{"formula": "rhombohedral GaV2C", "sg": "R3m, No. 160", "xc": "r²SCAN", "electronic DOS in a window of about ±0.2 eV centered on the Fermi energy [states/eV per atom]": 0.520, "mean magnitude of the group velocity on the Fermi surface [10⁵ m/s]": 3.311}
{"formula": "Al2Ni", "case": "(100)-oriented film, slab thickness ca. 13 Å, Miller indices {111} in the underlying cubic lattice, In substitution at the outermost Al positions", "xc": "PBEsol", "remark": "doubtful: the cells may differ in a second way, such as a distortion that only some of them made, so their differences needn't come from the stated change", "electronic DOS in a window of about ±0.2 eV centered on the Fermi energy [states/eV per atom]": 0.459}
{"formula": "tetragonal Sn4Au5", "sg": "I4/m, No. 87", "case": "(110) surface, 14.4 Å slab", "xc": "WC", "electronic DOS in a window of about ±0.2 eV centered on the Fermi energy [states/eV per atom]": 0.412}
{"formula": "tetragonal Cu4Au5Ge", "sg": "P4/mmm, No. 123", "xc": "HSE06", "electronic DOS in a window of about ±0.2 eV centered on the Fermi energy [states/eV per atom]": 0.228}
{"formula": "CuAg3", "case": "(0001)-oriented film, ≈9 Å thick, Ag → Mg substitution at the outermost Ag sites", "xc": "PBEsol", "electronic DOS in a window of about ±0.2 eV centered on the Fermi energy [states/eV per atom]": 0.329}
{"formula": "monoclinic InZr2", "sg": "C2/m, No. 12", "case": "(001) surface, 20.7 Å slab", "xc": "HSE06", "electronic DOS in a window of about ±0.2 eV centered on the Fermi energy [states/eV per atom]": 0.643}
{"formula": "MgSc2N", "sg": "P63/mmc", "case": "(10-10) surface, 5.5 Å film", "xc": "r²SCAN+rVV10", "remark": "doubtful", "electronic DOS in a window of about ±0.2 eV centered on the Fermi energy [states/eV per atom]": 0.909}
{"formula": "tetragonal La2AsTe", "sg": "P4/mmm, No. 123", "case": "(110) surface, 9.4 Å slab", "xc": "r²SCAN", "remark": "doubtful", "electronic DOS in a window of about ±0.2 eV centered on the Fermi energy [states/eV per atom]": 0.326}